Calculated properties

At the PBEsol level, the band of the Mo-O stretch of O bonded to Mo and Si (mixed with the Si-O stretch of O bonded to Mo and Si; one mode per cell) at the reacting site before the step O-MoCl4* + H2O → O-MoCl3(OH)* + HCl (earlier: MoCl5 binds at O-H and loses Cl as HCl) on (101) surface of α-cristobalite SiO2 with 4.9 Q³ silanols/nm² (simulation cell of 1.6 nm²) shows a bond length averaged over the stretching bonds of 1.792 Å.

At the PBEsol level, the band of the C-H stretch of CH2 bonded to C and N (the lower in wavenumber of 2 such; 3 modes per cell) at the reacting site after the step Si-H* + Hf(NEtMe)4 → Si-Hf(NEtMe)3* + HNEtMe on H-terminated Si(111) (one H per surface Si atom) (simulation cell of 1.2 nm²) (remark: the product may have lower forms) shows a bond length averaged over the stretching bonds of 1.113 Å.

At the rev-vdW-DF2 level, the band of the antisymmetric N-C stretch of CH3 bonded to N (mixed with the rock of CH3 bonded to N; one mode per cell) at the reacting site after the step N-H* + HfCp(NMe2)3 → N-Hf(C5H5)(NMe2)2* + HNMe2 on β-Si3N4(0001) (NH2: 6.0 nm⁻², NH: 6.0 nm⁻²) (simulation cell of 1.5 nm²) (remark: the product may have lower forms) shows a bond length averaged over the stretching bonds of 1.454 Å.